| Crystal | Space group | System | Theory | Result |
|---|---|---|---|---|
| In₃Te₄ | R-3m, No. 166 | (0001) in-plane biaxial strain of -0.5% | rVV10 | D(E) averaged from about 0.2 eV below to about 0.2 eV above EF 0.272 states/eV per atom; total energy per atom referenced to zero strain 0.295 meV per atom; mean biaxial stress (tension positive) -0.312 GPa |
| LaMgNi₂P₂ | P-3m1, No. 164 | (11-20) biaxial strain, ε∥ = -1.5%, ε⊥ = 0 | DFT (LDA) | D(E) averaged from about 0.2 eV below to about 0.2 eV above EF 0.442 states/eV per atom; total energy per atom referenced to zero strain 6.848 meV per atom; mean biaxial stress (tension positive) -4.966 GPa |
| Sc3NiCu2 | Cmmm | - | DFT-r2SCAN | D(E) averaged from about 0.2 eV below to about 0.2 eV above EF 0.644 states/eV per atom |
| CoLa₂NiRh₂ | C2/m, No. 12 | uniaxially strained by +1.6% along [010] | DFT (LDA) | D(E) averaged from about 0.2 eV below to about 0.2 eV above EF 0.818 states/eV per atom |